Calculated properties

r²SCAN + transition-state theory with a kT/h prefactor predicts that an O vacancy near the interface of amorphous Al2O3 on amorphous InGaZnO4 (2.5 Å into the amorphous InGaZnO4 from interface 2, total charge +2, reaction: H in the O vacancy + H on a nearby anion → the vacancy + H2) (remark: one path at one site in one model; an end point may not be fully relaxed; not checked against measurements) has a log10 of the ZPE-corrected reverse rate constant in s⁻¹ at 125 °C of 2.5 and a log10 of the ZPE-corrected reverse rate constant in s⁻¹ at 400 °C of 7.0.
HISS + transition-state theory with a kT/h prefactor predicts that a Ga dangling bond (backed by two As and one O) near the interface of Al2O3 on cation-terminated In0.5Ga0.5As(001) (0.5 Å into the In0.5Ga0.5As from interface 1, the upper cation-terminated (001) face of In0.5Ga0.5As against Al2O3, total charge +1, reaction: Ga-H + H in a bond of the channel → bare Ga + H2) (remark: one path at one site in one model; the bonds that change differ from those named; the products have a lower arrangement; not checked against measurements) has a log10 of the ZPE-corrected reverse rate constant in s⁻¹ at 125 °C of -1.2 and a log10 of the ZPE-corrected reverse rate constant in s⁻¹ at 400 °C of 4.8.
RPBE + transition-state theory with a kT/h prefactor predicts that a threefold-coordinated Si with a dangling bond and three Si neighbours near the interface of SiO2 with Si0.75Ge0.25(001) pseudomorphically strained to Si (0.8 Å into the Si0.75Ge0.25 from interface 2, total charge 0, reaction: Si• + NH3 → Si-NH2 + H) (remark: one path at one site in one model; the bonds that change differ from those named; the released atom ends up bonded, not free; the products have a lower arrangement; not checked against measurements) has a log10 of the ZPE-corrected reverse rate constant in s⁻¹ at 125 °C of 6.4 and a log10 of the ZPE-corrected reverse rate constant in s⁻¹ at 400 °C of 9.3.
r²SCAN + transition-state theory with a kT/h prefactor gives an N vacancy near the interface of Si3N4 on the polar faces of Al0.25Ga0.75N (1.2 Å into the amorphous Si3N4 from interface 1, the metal face, (0001), of Al0.25Ga0.75N against Si3N4, total charge +2, reaction: H in the N vacancy → the vacancy + H on a nearby anion) (remark: one path at one site in one model; a higher saddle may be missing; more than one step, with one saddle converged; the products have a lower arrangement; not checked against measurements) a log10 of the ZPE-corrected reverse rate constant in s⁻¹ at 125 °C of -17.1 and a log10 of the ZPE-corrected reverse rate constant in s⁻¹ at 400 °C of -4.6.
HSE06 + transition-state theory with a kT/h prefactor gives near-interface regular oxygen atom, a-HfO2 on a-In2O3 (0.0 Å into the amorphous HfO2 from interface 1, total charge +1, reaction: O-H → H on another O, sought towards the channel's middle) (remark: one path at one site in one model; not checked against measurements) a log10 of the ZPE-corrected reverse rate constant in s⁻¹ at 125 °C of 3.1 and a log10 of the ZPE-corrected reverse rate constant in s⁻¹ at 400 °C of 7.3.
r²SCAN+rVV10 + transition-state theory with a kT/h prefactor gives near-interfacial V_O in model 2 of an amorphous SiO2/InGaZnO4 bilayer, both layers amorphous (1.8 Å into the amorphous SiO2 from interface 1, total charge 0, reaction: Si-Si + a free H atom → Si• + H-Si, or a bridge of H) (remark: one path at one site in one model; may include a change elsewhere in the stack; not checked against measurements) a log10 of the ZPE-corrected reverse rate constant in s⁻¹ at 125 °C of -17.9 and a log10 of the ZPE-corrected reverse rate constant in s⁻¹ at 400 °C of -5.1.
r²SCAN + transition-state theory with a kT/h prefactor gives a Si dangling bond (backed by two Si and one O) near the interface of SiO2 on Si(001) (model 3) (0.7 Å into the Si from interface 2, total charge +1, reaction: Si-H → bare Si + H in a nearby bond) (remark: one path at one site in one model; the same calculation in HSE06 missed its lab check) a log10 of the ZPE-corrected reverse rate constant in s⁻¹ at 125 °C of 4.5 and a log10 of the ZPE-corrected reverse rate constant in s⁻¹ at 400 °C of 8.2.
r²SCAN + transition-state theory with a kT/h prefactor gives O-vacancy defect near the interface between GeO2 and Ge(001) (0.6 Å into the amorphous GeO2 from interface 1, total charge 0, reaction: Ge-Ge + HF → Ge-F + H-Ge) (remark: one path at one site in one model; the bonds that change differ from those named; may include a change elsewhere in the stack; the products have a lower arrangement; not checked against measurements) a log10 of the ZPE-corrected reverse rate constant in s⁻¹ at 125 °C of -8.3 and a log10 of the ZPE-corrected reverse rate constant in s⁻¹ at 400 °C of 0.6.
RPBE + transition-state theory with a kT/h prefactor gives an Si2=N• dangling bond near the Si3N4/polar GaN interfaces (3.3 Å into the amorphous Si3N4 from interface 2, the N face, (000-1), of GaN against Si3N4, total charge 0, reaction: N-H → bare N + H on a nearby anion) (remark: one path at one site in one model; not checked against measurements) a log10 of the ZPE-corrected reverse rate constant in s⁻¹ at 125 °C of 10.2 and a log10 of the ZPE-corrected reverse rate constant in s⁻¹ at 400 °C of 11.5.
HISS + transition-state theory with a kT/h prefactor gives a Si dangling bond backed by two Si and one Ge near the interface of the HfO2/SiO2 stack on Si0.75Ge0.25(001) strained to Si (0.4 Å into the Si0.75Ge0.25 from interface 1, the upper (001) face of Si0.75Ge0.25 against SiO2, total charge +1, reaction: Si-H → bare Si + H in a nearby bond) (remark: one path at one site in one model; the products have a lower arrangement; the same calculation in HSE06 missed its lab check) a log10 of the ZPE-corrected reverse rate constant in s⁻¹ at 125 °C of 4.5 and a log10 of the ZPE-corrected reverse rate constant in s⁻¹ at 400 °C of 8.1.
r²SCAN + transition-state theory with a kT/h prefactor gives O vacancy in the vicinity of the a-Al2O3/a-ZrO2 interface (0.9 Å into the amorphous Al2O3 from interface 1, total charge +1, reaction: H in the O vacancy → the vacancy + H on a nearby anion) (remark: one path at one site in one model; the products have a lower arrangement; not checked against measurements) a log10 of the ZPE-corrected reverse rate constant in s⁻¹ at 125 °C of 9.5 and a log10 of the ZPE-corrected reverse rate constant in s⁻¹ at 400 °C of 11.1.
HSE06 + transition-state theory with a kT/h prefactor gives O vacancy in the vicinity of the a-InGaZnO4/a-HfO2 interface (6.7 Å into the amorphous InGaZnO4 from interface 2, total charge 0, reaction: the O vacancy + H2 → 2 H on its cations) (remark: one path at one site in one model; may include a change elsewhere in the stack; the products have a lower arrangement; not checked against measurements) a log10 of the ZPE-corrected reverse rate constant in s⁻¹ at 125 °C of 0.8 and a log10 of the ZPE-corrected reverse rate constant in s⁻¹ at 400 °C of 6.0.
r²SCAN + transition-state theory with a kT/h prefactor gives a near-interface Ga dangling bond backed by three N, Al2O3 on Al0.25Ga0.75N(0001) (0.9 Å into the Al0.25Ga0.75N from interface 1, the Ga face, (0001), of Al0.25Ga0.75N against Al2O3, total charge 0, reaction: Ga-H + HF → Ga-F + H2) (remark: one path at one site in one model; an end point may not be fully relaxed; the products have a lower arrangement; not checked against measurements) a log10 of the ZPE-corrected reverse rate constant in s⁻¹ at 125 °C of 2.2 and a log10 of the ZPE-corrected reverse rate constant in s⁻¹ at 400 °C of 6.8.
HISS + transition-state theory with a kT/h prefactor predicts that a Ga DB (As_2O back-bonded) near Al2O3/GaAs(001) with Ga termination (0.5 Å into the GaAs from interface 2, the lower cation-terminated (001) face of GaAs against Al2O3, total charge +1, reaction: Ga-H + H in a bond of the channel → bare Ga + H2) (remark: one path at one site in one model; the bonds that change differ from those named; not checked against measurements) has a log10 of the ZPE-corrected reverse rate constant in s⁻¹ at 125 °C of -2.2 and a log10 of the ZPE-corrected reverse rate constant in s⁻¹ at 400 °C of 4.2.
HSE06 + transition-state theory with a kT/h prefactor predicts that a trivalent silicon defect bonded to three Si atoms near the interface of HfO2/SiO2 on Si(001) (0.4 Å into the Si from interface 1, the upper (001) face of Si against SiO2, total charge +1, reaction: Si-H + H on an anion → bare Si + H2) (remark: one path at one site in one model; the products have a lower arrangement; this method missed its lab check) has a log10 of the ZPE-corrected reverse rate constant in s⁻¹ at 125 °C of 2.9 and a log10 of the ZPE-corrected reverse rate constant in s⁻¹ at 400 °C of 7.2.
r²SCAN + transition-state theory with a kT/h prefactor gives a threefold-coordinated Si with two C and one N neighbours and an unpaired dangling bond, near the nitrided SiO2/4H-SiC(11-20) interface (0.6 Å into the 4H-SiC from interface 2, total charge -1, reaction: Si-H → H in one of that atom's back bonds) (remark: one path at one site in one model; the bonds that change differ from those named; the same calculation in HSE06 missed its lab check) a log10 of the ZPE-corrected reverse rate constant in s⁻¹ at 125 °C of 10.7 and a log10 of the ZPE-corrected reverse rate constant in s⁻¹ at 400 °C of 11.8.